Calculated properties

- GaAs in F-43m, interstitial H at the Ga core of the 30° Shockley partial, Burgers vector 1/6⟨112⟩, line along ⟨110⟩, glide plane (111), core structure: glide set, with its core atoms paired along the line, one defect per 16.0 Å of line: HSE06 on r²SCAN geometries (remark: the same calculation in r2SCAN missed its lab check in Si; includes the potential of a charged line, which depends on the cell) defect–dislocation interaction energy, attraction counted as positive, Fermi energy 0.42 eV above the valence band edge 1.59 eV, defect–dislocation interaction energy, attraction counted as positive, Fermi energy 1.27 eV above the valence band edge 0.88 eV
- InP in F-43m, Be on In's site at the In core of the 30° Shockley partial, Burgers vector 1/6⟨112⟩, line along ⟨110⟩, glide plane (111), core structure: glide set, with its core atoms paired along the line, one defect per 16.7 Å of line: dielectric-dependent r²SCAN hybrid on r²SCAN geometries (remark: the same calculation in r2SCAN missed its lab check in Si; includes the potential of a charged line, which depends on the cell) binding energy to the dislocation, positive if they attract, Fermi level 65% of the way up the gap, charge +1 at the core and -1 in the bulk 0.69 eV
- Si in Fd-3m, Ga dopant on the Si lattice site at the Shockley partial with 90° between its line and Burgers vector, Burgers vector 1/6⟨112⟩, line along ⟨110⟩, glide plane (111), core structure: glide set, with the double-period reconstruction, one defect per 15.4 Å of line: HSE06 on r²SCAN geometries (remark: the same calculation in r2SCAN missed its lab check) defect–dislocation interaction energy, attraction counted as positive, Fermi energy 0.09 eV above the valence band edge 0.41 eV, defect–dislocation interaction energy, attraction counted as positive, Fermi energy 0.97 eV above the valence band edge 0.41 eV
- W in Im-3m, substitutional S (W site) at the 1/2⟨111⟩ dislocation of edge character, Burgers vector 1/2⟨111⟩, line along ⟨112⟩, glide plane (110), one defect per 7.7 Å of line: r²SCAN on PBEsol geometries (remark: this method missed its lab check) defect–dislocation interaction energy, with attraction counted as positive 2.49 eV
- Mo in Im-3m, interstitial H at the 1/2⟨111⟩ screw dislocation, Burgers vector 1/2⟨111⟩, line along ⟨111⟩, one defect per 8.1 Å of line: r²SCAN on PBEsol geometries (remark: this method missed its lab check in other metals) defect–dislocation interaction energy, with attraction counted as positive 0.44 eV
- SiC in P63mc, F interstitial at the C-core 90° basal Shockley partial dislocation, 4H polytype, Burgers vector 1/3⟨1-100⟩, line along ⟨11-20⟩, glide plane (0001), core structure: glide set, with the single-period reconstruction, one defect per 12.3 Å of line: r2SCAN meta-GGA (remark: this method missed its lab check in Si; the clean core has a lower form, which was corrected for; the core shifts or is rebuilt, so it depends on the defects' spacing) defect–dislocation interaction energy, attraction counted as positive, Fermi energy 0.51 eV above the valence band edge 4.80 eV, defect–dislocation interaction energy, attraction counted as positive, Fermi energy 2.07 eV above the valence band edge 1.61 eV
- GaN in P63mc, Cr substituting for Ga at a c-type threading screw dislocation (TSD), Burgers vector [0001], line along [0001], lowest core structure found, one defect per 10.4 Å of line: HSE06 on r²SCAN geometries (remark: the same calculation in r2SCAN missed its lab check in Si) defect–dislocation interaction energy, attraction counted as positive, Fermi energy 1.36 eV above the valence band edge 1.16 eV, defect–dislocation interaction energy, attraction counted as positive, Fermi energy 3.07 eV above the valence band edge 1.60 eV
- Rh in Fm-3m, Cu on Rh's site at the 1/2⟨110⟩ edge dislocation, Burgers vector 1/2⟨110⟩, line along ⟨112⟩, glide plane (111), one defect per 9.3 Å of line: RPBE on PBEsol geometries (remark: the same calculation in r2SCAN missed its lab check in other metals) defect–dislocation interaction energy, with attraction counted as positive 0.29 eV
- Ge in Fd-3m, interstitial copper atom at a pure-edge Lomer dislocation, Burgers vector 1/2⟨110⟩, line along ⟨110⟩, glide plane (001), core structure: 5/7 ring, one defect per 16.1 Å of line: r2SCAN meta-GGA (remark: this method missed its lab check in Si; the clean dislocation would itself be charged; the crystal between the cell's cores is strongly sheared) defect–dislocation binding energy for q = +1, positive for attraction 0.42 eV